{"formula": "TaPdCu4", "sg": "F-43m", "case": "Ag substituting for Pd, 1 out of 4", "xc": "HISS", "electronic DOS in a window of about ±0.4 eV centered on the Fermi energy [states/eV per atom]": 0.309}
{"formula": "VO2 (vanadium(IV) oxide)", "sg": "I4/m", "case": "(100) surface, 15.0 Å thick film", "measured": "bulk VO2 (phase not stated): band gap = 0.61 eV (semiconducting phase, from analysis of transport data, electrical measurements)", "xc": "DFT (LDA)", "theoretical energy gap [eV]": 0.00}
{"formula": "CdZn6S7", "sg": "C2", "xc": "DFT (LDA)", "theoretical maximum bandgap in the neighbourhood of the Fermi energy [eV]": 1.875, "theoretical occupied-unoccupied gap [eV]": 1.875}
{"formula": "Zr3CAs", "sg": "Cmcm", "xc": "PET-OMAD-S (machine-learned potential)", "arithmetic mean of the Voigt and Reuss shear moduli [GPa]": 87.16, "Hill Young's modulus EH [GPa]": 217.2, "Poisson's ratio (Voigt–Reuss–Hill average)": 0.246, "longitudinal sound velocity vl (polycrystalline) [km s⁻¹]": 6.026, "transverse elastic wave velocity in the polycrystal [km s⁻¹]": 3.497, "θD from elastic constants [K]": 451.1}
{"formula": "Y5Ni2Sn", "sg": "Fmmm", "xc": "DFT-r2SCAN", "cell length a [Å]": 10.89, "b [Å]": 10.89, "unit-cell edge length c [Å]": 13.31}
{"formula": "AuAl", "sg": "P4/nmm", "case": "neutral C in an interstitial position, periodic cell with 32 atoms", "xc": "DFT-r2SCAN", "electronic DOS in a window of about ±0.4 eV centered on the Fermi energy [states/eV per atom]": 0.216}
{"formula": "TiNiO3", "sg": "R3c", "measured": "TiNiO3 (R-3): formation enthalpy = -1202.4 kJ/mol (298 K)", "xc": "DFT-PBEsol", "remark": "not the ground state", "formation energy [eV per atom]": -2.17}
{"formula": "Mg2ScZn", "sg": "P4mm", "case": "(110) surface, 17.8 Å film", "xc": "HSEsol", "work function [eV]": 3.55}